DFT results

Ba(OH)<sub>2</sub>·H<sub>2</sub>O [Imm2] was studied in r2SCAN+rVV10, where its heat of formation equals -1.62 eV atom⁻¹. In experiments on Ba(OH)2(H2O) (phase not stated), the formation enthalpy is -298.4 kcal/mol, or -1.617 eV/atom (298 K).
K<sub>2</sub>GeTeO<sub>6</sub> [P-31c] was studied in r2SCAN+rVV10, where its heat of formation equals -1.72 eV atom⁻¹.
Within r²SCAN, Zr<sub>2</sub>RuPtSb<sub>2</sub> [Pmc2<sub>1</sub>] is found to have a heat of formation of -0.76 eV atom⁻¹.
Fe<sub>6</sub>Zn<sub>2</sub>C [P4/mmm] was studied in r²SCAN, where its heat of formation equals 0.08 eV atom⁻¹.
Within r²SCAN, SrAgSb [P-6m2] is found to have a heat of formation of -0.82 eV atom⁻¹.
Within r²SCAN, KVCl3 [P63/mmc] is found to have a heat of formation of -1.95 eV atom⁻¹. As measured, KVCl3 (phase not stated) has a formation enthalpy of -235.1 kcal/mol.
Within r²SCAN, TiVO<sub>3</sub> [R3c] is found to have a heat of formation of -2.98 eV atom⁻¹.
Within r²SCAN, GdRu<sub>6</sub>P<sub>4</sub> [P-6m2] is found to have a heat of formation of -0.81 eV atom⁻¹.
KFe<sub>2</sub>S<sub>3</sub> [Cmcm] was studied in PBE, where its heat of formation equals -0.76 eV atom⁻¹.
orthorhombic LiSrAlAs2 [Pmc2_1] was studied in r²SCAN, where its heat of formation equals -1.00 eV atom⁻¹.
HB<sub>3</sub>O<sub>5</sub> [P2<sub>1</sub>] was studied in PBE, where its heat of formation equals -2.07 eV atom⁻¹.
K2AgCuF6 [P21/c] was studied in r²SCAN, where its heat of formation equals -2.24 eV atom⁻¹.